DFT results

(0001)-oriented wurtzite-phase ZnO, surface-hydroxylated to 5.6 bridging OH groups/nm², surface O atom (bonded to H and 2 Zn; accepting an H bond from O; 0.3 Å above the adsorbate-free surface's top heavy atom) beside reacted HBr (split into Br (on Zn) and H (on O)), 0.92 nm⁻² coverage | PBEsol ΔSCF on r²SCAN+rVV10 geometries (remark: its lab check passed, but had no case like this; the slab has an unscreened polarization field; the slab's own field lowers the top's lines by roughly 0.2 eV against the substrate's; other products may be lower) | O 1s XPS peak position on a binding-energy scale zeroed at the adsorbate-free surface's vacuum level and calibrated with one measured line: 534.80 eV | O 1s BE shift from the substrate signal: 1.27 eV